Computed values

Task: estimate the B3LYP-D4/C-PCM with no outer waters result for [Hf(C2H2O3)(OH)2(H2O)3](aq) (pentagonal bipyramidal, singlet, ligand bound by 1 alcohol O and 1 carboxyl O; ligand, in any protonation state: glycolate).
Answer: bond length from Hf to the ligand's alcohol O 2.073 Å, bond distance between the hafnium centre and the carboxyl O donor atom 2.190 angstrom, shortest hafnium–hydroxide bond length 2.012 angstrom, longest Hf–OH bond length 2.060 angstrom, length of the shortest Hf–OH₂ bond 2.312 angstrom and Hf–H2O bond length (max) 2.355 angstrom